formula  case  theory  result
reactant complex (RC) of the protolysis Ga(CH3)2(NH2)(g) + NH3(g) → Ga(CH3)(NH2)2(g) + CH4(g)  S = 0  ωB97X-D3(BJ)  H–C separation for the bond created by the reaction 3.17 Å; H-C Mayer bond order (bond formed by the reaction) 0.00
the transition state of the gas-phase protolysis Rh(CH2CHCHCH2)Cp + HI → Rh(CH2CHCHCH2)I + CpH  singlet path  ωB97X-D3(BJ)  d(H–C) of the forming bond 1.26 Å; Mayer bond order of the incipient H···C bond 0.58